## cubic diindium trioxide, gold incorporated on the indium sublattice (Au_{In}), indium site having 6 oxygen neighbours, mean distance 2.18 Å, excess of spin-up over spin-down worth 0 μB at charge +2 and 1 μB at charge +1
HSE06 results
remark: one charge is never the lowest (negative U); the carrier changes its orbital on the way; such barriers missed their lab check, and real ones can be far lower
Marcus capture barrier (electron capture at charge +2): 0.00 eV

## rhombohedral diantimony tritelluride (R3̄m), lead incorporated on the antimony sublattice (Pb_{Sb}), dopant-favourable growth limit, (Δμ_Pb, Δμ_Sb) = (-0.97, -0.33) eV with respect to the elements
r²SCAN+rVV10 with HSE06 band edges + a hydrogenic model with r²SCAN's band mass results
remark: an unsure finite-size correction; not checked against measurements
formation energy with Fermi level at valence band top (charge 0): 0.11 eV

## clean AlN(101̄0), O atom (bonded to C; one of 2 alike) of intact adsorbed Mo(CO)6, adsorbed at a surface density of 1.08 × 10¹⁴ per cm²
PBEsol ΔSCF on r²SCAN+rVV10 geometries results
remark: its lab check passed, but had no case like this; a bond of the surface opens
core-level O 1s binding energy (from the vacuum level of the adsorbate-free surface, calibrated to one measured line): 537.20 eV

## TiSi2 (Cmcm), S trapped at a vacancy of Si, the lowest of the inequivalent Si sites, S next to 8 Si and 4 Ti, including the vacancy's formation, S taken from H2S with release of H2, removed Si referred to the pure element
r²SCAN+rVV10 on rescaled r²SCAN geometries results
remark: not checked against measurements
solution energy (without zero-point energy): 0.95 eV
solution energy (with zero-point energy from r2SCAN): 0.85 eV

## amorphous ternary oxide containing indium and gallium in a mole ratio of 1 to 1, H on metal at an O vacancy holding two H (charge +2)
LAK on r²SCAN geometries results
remark: such values missed their lab check, which had only other elements; a learned potential made the glass; some sites aren't minima in HSE06
size of the quadrupole coupling C_Q of ²H (mean over 8 sites): 0.075 MHz
size of the quadrupole coupling C_Q of ²H (lowest of 8 sites): 0.062 MHz
size of the quadrupole coupling C_Q of ²H (highest of 8 sites): 0.086 MHz
scatter (1σ) of the size of the quadrupole coupling C_Q of ²H (over 8 sites): 0.009 MHz

## F on O's site in amorphous In-Ga-Zn oxide (In:Ga:Zn = 1:3:2), at an O site originally bonded to Ga at 1.85 Å, In at 2.09 Å, In at 2.09 Å
HISS results
remark: a learned potential made the glass; not checked against measurements; one site in one model
Fermi level, counted upwards from the conduction band minimum, at which the ion takes two electrons and parts into a neutral O vacancy and a distant ion (charge +1): -0.01 eV

## Si(110) with adsorbed H covering the rest of the surface, band of the bend of SiH bonded to three Si (4 modes per cell) beside the reacting site before the step BH3(g) → BH2* + H* (at two bonded surface atoms (bare Si and bare Si)), 1.3 nm² surface cell
rev-vdW-DF2 results
harmonic wavenumber (intensity-weighted mean): 602 cm-1

## m-HfO₂(1̄11) fluorinated to 18.3 F atoms/nm², one impact of a neutral 50 eV Kr atom, at normal incidence onto a 0 K slab, aimed 0.1 Å from the highest Hf, flight line 0.54 Å from F (1.8 Å above the top) and 0.10 Å from Hf (at the top), depth below the top host atom, heights above it negative
r²SCAN molecular dynamics results
remark: one trajectory, not a mean
kinetic energy of the slab (at 43.8 fs): 25.11 eV
kinetic energy of the slab (at 55 fs): 29.60 eV
kinetic energy of the slab (at 102.1 fs): 18.25 eV
kinetic energy of the slab (at 125.1 fs): 16.24 eV
kinetic energy of the slab (at 144.7 fs): 14.94 eV
kinetic energy of the slab (at 186 fs): 12.54 eV

## bare anatase-phase TiO₂ (101) substrate, N atom (bonded to 2 N, and to Ti of the surface) of intact adsorbed benzotriazole, adsorbed at a surface density of 0.86 × 10¹⁴ per cm²
r²SCAN ΔSCF on r²SCAN+rVV10 geometries results
remark: its lab check passed, but had no case like this
core-level N 1s binding energy (from the vacuum level of the adsorbate-free surface, calibrated to one measured line): 406.19 eV

## one Re atom on suspended monolayer 1H-MoS₂ where the two S atoms of one column are both exchanged for O
HSE06+rVV10 on r²SCAN+rVV10 geometries results
remark: not checked against measurements
barrier to pass through the sheet from its deepest site: 3.11 eV

## 4H-SiC(0001):OH (1 OH per top Si), band of the O-H stretch of hydrogen-bonded OH bonded to Si (7 modes per cell) at the reacting site before the step O-H* + Hf(NMe2)4 → O-Hf(NMe2)3* + HNMe2, 1.0 nm² surface cell
PBEsol results
remark: not checked against measurements; an idealized termination; rough, from few k-points
infrared intensity (per cell, summed over both in-plane directions): 3100 km/mol

## lattice diffusion of N in fcc Cu
PBEsol results
remark: the same calculation in r2SCAN missed its lab check
activation energy including any defect formation: 1.08 eV

## β-Ga₂O₃ (space group C2/m) doped with 1.6×10²¹ cm⁻³ P (4.17% substitution on the Ga sublattice), neutral dopant in a periodic supercell, site coordinated by 4 O, undoped r2SCAN lattice parameters, C_s site symmetry, without SOC
r2SCAN results
remark: not checked against measurements
calculated band gap of the undoped host: 2.964 eV

## dissociation of adsorbed ScI₃ into adsorbed ScI₂ and I on Al/Sc-terminated Al₃Sc(111) at a preadsorbed Sc coverage of 10.3 nm⁻², supercell area of 1.16 nm²
optB88-vdW//rev-vdW-DF2 results
remark: the same calculation in rev-vdW-DF2 missed its lab check on clean surfaces' barriers; an adsorbed state may be short-lived; it may split as it lands; the saddle has no imaginary mode on a rigid slab
activation barrier from the adsorbed reactant: 0.15 eV

## amorphous ternary oxide containing gallium and zinc in a mole ratio of 1 to 5, Zn atom (with a share of the trapped electrons; neighbours O at 1.94, 2.10 and 2.14 Å; nearest metal Zn at 2.42 Å; 1.59 Å from the defect) at an O vacancy (charge 0; the missing O was bonded to 1 Ga and 2 Zn; nearest metals Zn at 1.6 Å, Zn at 1.6 Å, Ga at 2.4 Å, Zn at 2.7 Å and Zn at 2.8 Å)
LAK ΔSCF on r²SCAN geometries results
remark: not checked against measurements; a learned potential made the glass
core-level Zn 2p binding-energy shift (relative to its element's mean in the defect-free film): -0.31 eV

## zinc-blende GaAs (F-43m), B on Ga's site next to Mg on Ga's site, charge -1, Cs symmetry, local vibrational mode: the highest of 6
PBEsol at r²SCAN's lattice results
harmonic wavenumber (64-site cell, one k-point): 542 cm-1

## wurtzite-structure Zn₀.₆₇Mg₀.₃₃O with 12.5% cation-site occupancy by aluminum and 6.25% charge-compensating metal-site vacancies, stress-free, single Zn₂₃Mg₁₆Al₆O₄₈ special quasirandom structure, collective polarization reversal through the hexagonal-BN-like intermediate
HSE06 on r²SCAN+rVV10 geometries results
calculated band gap (at the transition state): 3.35 eV

## alpha-quartz silicon(IV) oxide, magnesium-phosphorus pair (Mg_{Si}–P_{Si}), total spin moment of 1 μB in the -2 charge state and 0 μB in the -3 charge state
HISS results
remark: one charge is never the lowest (negative U); the pair isn't bound at some charges; an unsure charge correction
mass-weighted displacement ΔQ between the charge states (-2/-3): 6.56 amu^½ Å
largest displacement of an atom between the charge states (-2/-3): 1.16 Å

## clean InAs(110), O atom (in OH; bonded to H, and to In of the surface) of the adsorbed product of the step H2O → OH* + H* (H2O dissociates at a bond to H), adsorbed at a surface density of 0.64 × 10¹⁴ per cm²
HSE06 ΔSCF on r²SCAN+rVV10 geometries results
remark: not checked against measurements; the product may have lower forms
core-level O 1s binding-energy shift (relative to O bonded to 2 H in gaseous H2O): -5.53 eV

## Zn-doped wurtzite BeO with Zn on 41.7% of cation sites, stress-free, single Be₂₈Zn₂₀O₄₈ special quasirandom structure, collective polarization reversal through the hexagonal-BN-like intermediate
r²SCAN+rVV10 results
remark: not checked against measurements
switching barrier: 254.3 meV per formula unit
energy of the reversed state relative to the start, with the dopants left in place: 0.4 meV per formula unit

## Sn(NMe2)4 adsorbed on bare In0.5Ga0.5As(110), adsorbed without dissociation, 0.51/nm²
r²SCAN+rVV10 results
remark: partly dissociated, with a bond stretched by over 18%; the alloy is an ordered stand-in
shortest bond from adsorbate Sn to surface As: 2.63 Å
shortest bond from adsorbate N to surface In: 2.29 Å
shortest bond from adsorbate N to surface Ga: 2.01 Å
largest change in Sn-N bond length on adsorption: 0.546 Å
largest change in C-N bond length on adsorption: -0.020 Å
largest change in C-H bond length on adsorption: 0.016 Å

## surface-fluorinated α-Al₂O₃(0001), 10.2 F nm⁻², reaction Al(CH3COO)* + F* + CH3COOH(g) → Al(CH3COO)2* + HF(g) at a top Al atom (originally bonded to 3 F and 3 O), reconstructed surface, 1.37 nm² cell
HSE06-D3(BJ)//r²SCAN+rVV10 results
remark: not checked against measurements; the surface has many rebuilt forms, and lower ones may exist
reaction energy of the ligand's uptake: -0.61 eV

## BCl₃ on a fluorinated monoclinic ZrO₂(001) slab with 7.5 F in bridging sites per nm², adsorbed without dissociation, 0.93/nm²
ωB97M-V//r²SCAN+rVV10 results
remark: not checked against measurements; partly dissociated, with a bond stretched by over 18%
adsorption energy (negative if bound): -1.46 eV

## Al₄Sb₃As (P4̄3m), boron in an interstitial position (Bᵢ), ordered alloy
DD-RSH-CAM results
remark: a lower state may be missing; spin-orbit coupling matters here, and is left out; a charge may not be stable; this method missed its lab check
transition level above valence band (+1/0): 1.01 eV
transition level below conduction band (+1/0): 0.46 eV
transition level above valence band (0/-1): 1.07 eV
transition level below conduction band (0/-1): 0.41 eV

## EtSH adsorbed on fluorinated MgO(111), with 13.1 bridging F per nm², adsorbed without dissociation, 1.09/nm²
r²SCAN+rVV10 results
net Bader charge on the adsorbate: 0.02 e
vacuum level shift on adsorption: 0.24 eV

## interfacial B in the Ir(111)/N-TaN(0001) coincidence interface (N-terminated TaN, WC structure type), 1 solute per 1.02 nm², 16:13 surface unit cell match, twist angle 13.9°, TaN strain 2.7% and 2.7%
r2SCAN results
remark: this method missed its lab check; an idealized interface, with no sites tried inside the TaN; the fracture surfaces are metastable
Rice-Wang change in the work of separation per solute atom (negative if embrittling) (solute on the Ir fracture surface): -0.10 eV
change in the work of separation per area (solute on the Ir fracture surface): -0.02 J/m²

## C_O near the a-Al₂O₃/a-InGaZn₄O₇ interface, 1.9 Å from interface 1 on the amorphous InGaZn₄O₇ side
TASK results
remark: one site in one model; the glass itself may hold the carrier; includes a wider rearrangement of the stack; an unsure charge correction; the same calculation in HSE06 missed its lab check
transition level above valence band of amorphous InGaZn4O7 (+6/-2): 1.51 eV

## the reaction SiH4* → SiH3* + H* on Co/Si-terminated CoSi(100) precovered with 3.2 Me-amd per nm², 1.56 nm² cell, Me-amd: N,N'-dimethylacetamidinate
r²SCAN+rVV10//rev-vdW-DF2 results
remark: the same calculation in rev-vdW-DF2 missed its lab check on clean surfaces' barriers; the layer has a lower arrangement that the search missed; the slab's lower magnetic state isn't used; the clean surface's cell may differ in width; the clean surface's value is doubtful
energy of the transition state less that on the clean surface, both relative to the gas: 0.40 eV

## HfZrO₄ (hafnium zirconate) (Pc), oxygen-oxygen pair (Oᵢ–Oᵢ), polar orthorhombic phase, Hf and Zr in alternate (001) planes, charge 0, at a 3-fold site of O, C1 symmetry, atom: the other of the defect's two O, with 1 O, 2 Zr and 1 Hf as neighbours
r2SCAN results
remark: the structure may be metastable in r2SCAN
single-atom (Einstein) wavenumber (stiffest axis, with all other atoms held): 698 cm-1
single-atom (Einstein) wavenumber (middle axis, with all other atoms held): 541 cm-1
single-atom (Einstein) wavenumber (softest axis, with all other atoms held): 299 cm-1

## ZnTe (F-43m) with Br replacing 3.12% of the Te atoms (5.6×10²⁰ cm⁻³), neutral dopant repeated periodically, cell clamped at the dopant-free r2SCAN+rVV10 lattice, SO coupling ignored
LAK on r²SCAN geometries results
remark: the same calculation in HSE06 missed its lab check; the Fermi level is uncertain; the sampled k-points may miss some valleys
Fermi level above the valence band edge: 2.628 eV
rise of the absorption edge: 0.538 eV

## hydrogenated amorphous carbon (a-C:H) with 36% H (modelled as C96H54), reaction C=C + HBr → C(Br)-CH of one molecule with one C=C bond, mean over 3 typical bonds
r²SCAN on r²SCAN+rVV10 geometries results
remark: barely checked against measurements; the glass is a bond-switching model; probably about 0.2 eV too low, to judge by coupled cluster on molecules; many such bonds gave no path
transition-state energy (relative to the free gas and the empty glass): 2.09 eV

## amorphous In-Zn oxide (In:Zn = 2:1), O atom (neighbours In at 2.07 Å (which has 6 O), In at 2.17 Å (6 O), In at 2.18 Å (5 O), In at 2.30 Å (5 O); 3.93 Å from the defect) at an O vacancy holding one H (charge -1; as H on metal; the missing O was bonded to 4 In; nearest metals In at 2.0 Å, In at 2.2 Å, In at 2.3 Å, In at 2.6 Å and Zn at 3.5 Å)
HSE06 on r²SCAN geometries results
remark: such values missed their lab check; a learned potential made the glass; it may ionize in a larger cell; metals trap two of the electrons, and in HSE06 such forms are almost never as stable as charge +1
quadrupole coupling C_Q of ¹⁷O: -2.37 MHz
field-gradient asymmetry η: 0.53